crystal  space group  case  method  remark  surface energy [J/m²]  experiment
fcc Al(001) surface  -  film thickness 10.0 Å  LDA  -  1.14  Al (fcc, Fm-3m): mean surface energy = 1.169 J/m² (polycrystal, ultrasonic measurement)
Al7 Cu1(010) surface  Cmmm, orthorhombic  film thickness 11.5 Å  MACE-MPA-0 (machine-learned potential)  -  0.83  -
Co2ZrSi2  I4/mmm  (100) surface, 7.4 Å film  SevenNet-l3i5 (machine-learned potential)  -  2.15  -
ScZn3  P63/mmc  (0001) surface, 8.6 Å film  PET-OMAD-S (machine-learned potential)  -  1.28  -
NiAs-type CrTe(11-20) surface  P6<sub>3</sub>/mmc, hexagonal  film thickness 8.1 Å  GGA-PBEsol  -  0.67  -
Mo1 Ti1(010) surface  Cmmm, orthorhombic  film thickness 9.3 Å  PET-OMat-S (machine-learned potential)  -  1.94  -
MoPt2-type VPt<sub>2</sub>(010) surface  -  film thickness 7.6 Å  r²SCAN  doubtful: it includes the strain energy of another functional's geometry  2.88  -
φ-AgIn<sub>2</sub>(101) surface  -  film thickness 8.9 Å  r²SCAN  -  0.51  -
As2 Ga3 Sb1(11-20) surface  P3m1, trigonal  film thickness 6.2 Å  PBE+D3(BJ)  doubtful: it includes the strain energy of another functional's geometry  0.74  -
Hf4AgCu  C2/m  (100) surface, 17.0 Å film  PET-MAD-S 1.6 (machine-learned potential)  -  2.74  -
TiWO5  Pmn21  (100) surface, 7.6 Å film  PET-OMAD-S (machine-learned potential)  -  0.52  -
Ni1 Pd1 Si2(100) surface  Pmn2<sub>1</sub>, orthorhombic  film thickness 6.8 Å  GGA-PBEsol  -  1.81  -
K1 Nb1 S2(11-20) surface  P6<sub>3</sub>/mmc, hexagonal  film thickness 8.5 Å  GGA-PBEsol  -  1.14  -
Y2HfSiO7  Cm  (010) surface, 13.8 Å film  MACE-MPA-0 (machine-learned potential)  -  1.18  -
O6 Pb1 Sb2(11-20) surface  P-31m, trigonal  film thickness 5.4 Å  GGA-PBE  -  0.74  -
Au2 Cu1(0001) surface  P-3m1, trigonal  film thickness 6.7 Å  GGA-PBE  -  0.61  -
Ti  P6/mmm  (0001) surface, 14.9 Å film  MEAM (force field)  -  1.86  Ti (phase not stated): mean surface energy = 1.69 J/m² (solid-vapor, at the melting point)
Ag1 Cu2 Ni1(10-10) surface  P-3m1, trigonal  film thickness 6.9 Å  LDA  doubtful: it includes the strain energy of another functional's geometry  1.70  -
Ge1 O4 Si1(001) surface  P2<sub>1</sub>/c, monoclinic  film thickness 4.7 Å  SevenNet-l3i5 (machine-learned potential)  -  0.73  -
wurtzite MgTe(11-20) surface  P6<sub>3</sub>mc, hexagonal  film thickness 6.8 Å  PET-OMAD-S (machine-learned potential)  -  0.34  -
Rh1 Ru1(11-20) surface  R-3m, rhombohedral  film thickness 8.0 Å  PET-OMat-S (machine-learned potential)  -  2.58  -
wurtzite CdO  P63mc  (11-20) surface, 7.3 Å film  MACE-MPA-0 (machine-learned potential)  -  0.70  CdO (Fm-3m): mean surface energy = 0.5 J/m² (rough surface enthalpy from heat of dissolution of powder, heat of solution calorimetry)
Al2 As3 Ga2 Sb1(11-20) surface  R3m, rhombohedral  film thickness 8.3 Å  PET-OMat-S (machine-learned potential)  -  0.53  -
MgInAlO4  R3m  (11-20) surface, 6.6 Å film  GGA-PBE  -  1.11  -